Computed values

According to r2SCAN+rVV10, one Na adatom on the clean monoclinic ZrO2(-111) surface has a distance to the closest O atom at the transition state for the easiest surface hop of 2.43 angstrom, an adatom height at the transition state of the easiest hop, relative to the clean surface's outermost atom of 1.61 angstrom, a q_Bader(TS), lowest-barrier hop of 0.65 e and a magnitude of the Hirshfeld atomic spin population N↑ − N↓ of the adatom at the easiest hop's saddle point of 0.37 μ_B.